{"compound": "a-InGaZnO₄", "system": "Zn atom (neighbours O at 1.91, 1.97, 2.07 and 2.11 Å; nearest metal Ga at 2.85 Å; 5.99 Å from the defect) at an O vacancy (charge +1; the missing O was bonded to 2 Ga and 1 Zn; nearest metals Ga at 1.1 Å, Zn at 2.1 Å, Ga at 2.8 Å, Ga at 3.0 Å and Ga at 3.2 Å)", "method": "r²SCAN", "remark": "not checked against measurements; a learned potential made the glass; the isotropic part lacks core polarization; this form is never the stable one in HSE06", "isotropic ⁶⁷Zn hyperfine coupling [MHz]": -11.6, "principal ⁶⁷Zn hyperfine value (smallest in size) [MHz]": -6.4, "principal ⁶⁷Zn hyperfine value (middle in size) [MHz]": -13.6, "principal ⁶⁷Zn hyperfine value (largest in size) [MHz]": -14.9}